{"formula": "BaLaMgRuO₆", "sg": "I-4", "xc": "r2SCAN with the gap of HSE06, with independent particles", "k (film, λ = 365 nm)": 0.34, "film refractive index at 365 nm": 2.37}
{"formula": "MgRuO₄", "sg": "P2/c", "xc": "r2SCAN with the gap of HSE06, with independent particles", "k (film, λ = 365 nm)": 1.17, "film refractive index at 365 nm": 2.61}
{"formula": "Nd₄NiMn₃O₁₂", "sg": "P-1", "xc": "r2SCAN+U with the gap of HSE06, with independent particles", "k (film, λ = 365 nm)": 0.38, "film refractive index at 365 nm": 2.23}
{"formula": "Sc5AsTe5", "sg": "C2/m", "xc": "r2SCAN, with independent particles", "k (film, λ = 365 nm)": 1.77, "film refractive index at 365 nm": 2.76}
{"formula": "antiperovskite Ti₃InN", "xc": "r2SCAN, with independent particles", "k (film, λ = 365 nm)": 2.49, "film refractive index at 365 nm": 2.22}
{"formula": "Sc3GaO6", "sg": "R-3", "xc": "r2SCAN with the gap of HSE06, with independent particles", "k (film, λ = 365 nm)": 0.00, "film refractive index at 365 nm": 2.05}
{"formula": "BaPdPtSb₂", "sg": "P4/nmm", "xc": "r2SCAN, with independent particles", "k (film, λ = 365 nm)": 1.85, "film refractive index at 365 nm": 2.28}
{"formula": "GdZnGa", "sg": "P63/mmc", "xc": "r2SCAN, with independent particles", "k (film, λ = 365 nm)": 2.26, "film refractive index at 365 nm": 2.57}
{"formula": "Pd₅GeSb", "sg": "P4/mmm", "xc": "r2SCAN, with independent particles", "k (film, λ = 365 nm)": 2.36, "film refractive index at 365 nm": 1.91}
{"formula": "Ho₂CdH₂", "sg": "I4/mmm", "xc": "r2SCAN, with independent particles", "k (film, λ = 365 nm)": 2.22, "film refractive index at 365 nm": 1.83}
{"formula": "CuMgInTe₃", "sg": "Cm", "xc": "r2SCAN+rVV10 with the gap of HSE06, with independent particles", "k (film, λ = 365 nm)": 0.83, "film refractive index at 365 nm": 2.87}
{"formula": "ordered YGe₀.₂₅Si₀.₇₅", "sg": "Pmm2", "xc": "r2SCAN, with independent particles", "k (film, λ = 365 nm)": 2.47, "film refractive index at 365 nm": 2.88}
{"formula": "Sc₂Pd", "sg": "Fd-3m", "xc": "r2SCAN, with independent particles", "k (film, λ = 365 nm)": 2.35, "film refractive index at 365 nm": 2.41}
{"formula": "Ni", "xc": "r2SCAN, with independent particles", "k (film, λ = 365 nm)": 3.03, "film refractive index at 365 nm": 1.35}
{"formula": "Hf₅TiC₅", "sg": "C2/m", "xc": "r2SCAN, with independent particles", "k (film, λ = 365 nm)": 1.98, "film refractive index at 365 nm": 2.53}
{"formula": "Tl₃FeCl₅", "sg": "I4/mcm", "xc": "r2SCAN with the gap of HSE06, with independent particles", "k (film, λ = 365 nm)": 0.00, "film refractive index at 365 nm": 1.99}